We ran HSE06 on the (11-20) facet of ordered Na0.5Li0.5O (P63/mmc) (8.2 Å film) and found that its surface energy is 0.74 J/m2.